First-principles data

near-interface O vacancy in HfSiO4/Si(001), 7.1 Å into the amorphous HfSiO4 from interface 1, the upper (001) face of Si against HfSiO4, total charge +1, reaction: H in the O vacancy → the vacancy + H on a nearby anion | HSE06 (remark: one path at one site in one model; the products have a lower arrangement; not checked against measurements) | Ea,rev 0.47 eV | reaction energy 2.15 eV
α-cristobalite SiO2(101) surface with a single-silanol density of 4.9 nm⁻², reaction O-H* + SiMe3Cl + NH3 → O-SiMe3* + NH3·HCl (first ligand exchange), periodic surface cell, 1.63 nm² | ωB97M-V//r²SCAN+rVV10 with a CCSD(T) cluster correction (remark: r2SCAN+rVV10 missed its lab check on barriers; a higher saddle may lie on the way; the saddle covers only a later part of the step; the saddle covers only part of the step) | reverse barrier height with respect to the products in their adsorbed state 1.22 eV
otherwise clean Si0.5Ge0.5(001)(2×1) of an unrelaxed epilayer lattice-locked to silicon, −2.0% biaxial strain, reaction GaCl2* → GaCl* + Cl* (decomposition of an adsorbed fragment; the group's Cl moves to a surface Ge atom that is two bonds from its site, and its Ga atom bonds to a surface Si atom that is two bonds from its site) at the two atoms of one dimer (Si-GaCl2 and Si-Cl), periodic surface cell, 2.36 nm² | rev-vdW-DF2//r²SCAN+rVV10 (remark: r2SCAN+rVV10 missed its lab check on barriers; may be too high, as neighbouring dimers tilt alike at a saddle; one random arrangement of the alloy; other bonds change too; the saddle may be that of another motion; the surface rearranged as it relaxed) | Ea,rev 0.60 eV
unpassivated clean InN(10-10) surface, reaction Mg(C5H5)2(g) → MgC5H5* + C5H5* (dissociative adsorption; MgC5H5 goes to the N atom and C5H5 to the In atom) at two bonded surface atoms (bare In and bare N), periodic surface cell, 1.61 nm² | RPBE//r²SCAN+rVV10 (remark: r2SCAN+rVV10 missed its lab check on barriers; a higher saddle may lie on the way; the saddle covers only a later part of the step; the saddle covers only part of the step; the saddle may be that of another motion) | activation energy of the reverse reaction starting from an intermediate 0.09 eV
Ge DB backed by three Ge atoms near the Ge(001)/GeO2 interface, 1.5 Å into the Ge from interface 2, total charge 0, reaction: Ge-H + HF → Ge-F + H2 | HSE06 (remark: one path at one site in one model; not checked against measurements) | Ea,rev 1.65 eV
clean α-Al2O3(0001), ligand transfer O* + COF2 → O-COF* + F*, which hands F to a top Al atom (originally bonded to 3 O), 1.37 nm^2 surface supercell | r²SCAN+rVV10 (remark: not checked against measurements; a barrierless path may exist; a higher saddle may lie on the way; the saddle covers only a later part of the step; the saddle covers only part of the step) | reverse reaction barrier 1.21 eV
chlorinated monoclinic HfO2(-111), with 9.2 Cl per nm², ligand transfer Cl* + HI → I* + HCl, which hands I to a top Hf atom (originally bonded to 4 O and 3 Cl), 1.31 nm² cell | RPBE//r²SCAN+rVV10 (remark: r2SCAN+rVV10 missed its lab check on barriers; a far lower form of the product probably exists; a lower path may exist; includes the strain of a crowded layer; the saddle may be that of another motion) | energy barrier of the back reaction from the adsorbed products 0.26 eV
(111) surface of silicon with every outermost atom terminated by a single hydrogen atom, etch step (*Si)SiI3 + HI(g) → *SiH + SiI4(g) (HI breaking the last Si-Si back bond; once the site has reacted with 2 HI), supercell cross-section 1.15 nm² | HSE06-D3(BJ)//r²SCAN+rVV10 with a ωB97M-V cluster correction (remark: r2SCAN+rVV10 missed its lab check on barriers; a lower path may exist; may include the relief of strain in an etched pit; other bonds change too) | energy barrier for the back reaction from the adsorbed product complex 2.64 eV